Task: estimate the r²SCAN result for Sn substituting for As in Sc4GeAsTe2 in P2/m (1 in 4).
Answer: substitutional energy 2.19 eV

Task: estimate the r²SCAN result for a S-on-P substitution in rhombohedral Rb4CdP2 in No. 166 (1/8 substitution) (remark: doubtful).
Answer: substitutional energy -0.83 eV

Q: What does DFT-LDA give for a Sb-on-Ga substitution in NaCl-type GaN (1/27 substitution) (remark: doubtful: it includes the strain energy of another functional's geometry)?
A: The substitutional energy is 2.66 eV.

Task: estimate the r²SCAN result for an Al-on-B substitution (site 2 of 2) in beta-CuB4O7 (1/16 substitution).
Answer: substitutional energy -0.31 eV